First-principles data

Calculations on MgNiP in P-6m2 with SevenNet-0 (machine-learned potential) yield a formation energy per atom of -0.6 eV per atom. Calculations on orthorhombic CSiTi₂ in Imm2, #44 with GGA-PBEsol yield a formation energy per atom of -0.5 eV per atom. Calculations on cubic intermetallic HfTiMn₄ in F-43m, #216 with GGA-PBEsol yield a formation energy per atom of -0.3 eV per atom. Calculations on cubic CMn₆NZn₂ in Fm-3m, #225 with GGA-PBEsol (remark: doubtful: two programs disagree under PBEsol) yield a density of states within about 0.4 eV of the Fermi energy of 0.963 states/eV per atom and a max. atomic spin moment ms of 1.341 Bohr magnetons. Calculations on tetragonal copper manganese indium sulfide CuMn₂InS₄ in I-42m, #121 with B3LYP yield a lowest zone-centre optic mode frequency (negative when imaginary) of 75.77 cm-1. With GGA-PBEsol, we obtain for monoclinic barium strontium lanthanum iodide BaSrLa₂I₁₀ in C2, #5 a harmonic mean of the directional hole effective masses of 0.591 m0 and a maximum zone-centre vibrational frequency of the computational cell of 142.7 cm-1. With GGA-PBEsol, we obtain for CaZn7O8 in P3m1 a harmonic mean of the directional hole effective masses of 0.604 m0, a G_Hill of 34.66 GPa, a VRH-averaged elastic modulus E of 95.64 GPa, an elastic constant C11 of 183.1 GPa and an elastic constant C12 of 115.5 GPa. With HSE, we obtain for trigonal indium gallium aluminum nitride In₃GaAl₂N₆ in P3m1, #156 (under biaxial strain of +1.2% in the (0001) plane) (remark: without LO-TO splitting) a highest optical phonon frequency at Γ of 804 cm-1.